First-principles data

At the a learned potential, harmonic, on a structure that the potential relaxed and DFT didn't level, LaYGa2O6 (space group R3) shows a lowest Γ-point optical phonon frequency from a machine-learned potential (negative if imaginary) of 116 cm-1, a ML-potential frequency of the top Gamma-point phonon excluding the LO shift of 739 cm-1, a MLIP-predicted frequency of the softest cell-doubling mode (negative for an unstable mode) of 73 cm-1, a frequency of the most unstable phonon mode with a machine-learned interatomic potential (negative, or 0 if all modes are stable) of 0 cm-1, a maximum phonon frequency (machine-learning potential) of 740 cm-1 and a first moment of the normalised phonon DOS from a machine-learned potential of 339 cm-1. At the a learned potential, harmonic, on a structure that the potential relaxed and DFT didn't level, CoAlSi (space group No. 194) shows a lowest Γ-point optical phonon frequency from a machine-learned potential (negative if imaginary) of -147 cm-1, a ML-potential frequency of the top Gamma-point phonon excluding the LO shift of 403 cm-1, a MLIP-predicted frequency of the softest cell-doubling mode (negative for an unstable mode) of -132 cm-1, a frequency of the most unstable phonon mode with a machine-learned interatomic potential (negative, or 0 if all modes are stable) of -147 cm-1 and a maximum phonon frequency (machine-learning potential) of 430 cm-1. According to a learned potential, harmonic, on a structure that the potential relaxed and DFT didn't, MgCoB4 (space group Cmmm) has a lowest Γ-point optical phonon frequency from a machine-learned potential (negative if imaginary) of 216 cm-1, a ML-potential frequency of the top Gamma-point phonon excluding the LO shift of 1035 cm-1, a MLIP-predicted frequency of the softest cell-doubling mode (negative for an unstable mode) of 144 cm-1, a frequency of the most unstable phonon mode with a machine-learned interatomic potential (negative, or 0 if all modes are stable) of 0 cm-1, a maximum phonon frequency (machine-learning potential) of 1052 cm-1 and a first moment of the normalised phonon DOS from a machine-learned potential of 507 cm-1. At the a learned potential, harmonic, on a structure that the potential relaxed and DFT didn't level, Na5Mn2AlF12 (space group No. 14) shows a lowest Γ-point optical phonon frequency from a machine-learned potential (negative if imaginary) of 50 cm-1, a ML-potential frequency of the top Gamma-point phonon excluding the LO shift of 637 cm-1, a MLIP-predicted frequency of the softest cell-doubling mode (negative for an unstable mode) of 48 cm-1, a frequency of the most unstable phonon mode with a machine-learned interatomic potential (negative, or 0 if all modes are stable) of 0 cm-1, a maximum phonon frequency (machine-learning potential) of 657 cm-1 and a first moment of the normalised phonon DOS from a machine-learned potential of 261 cm-1.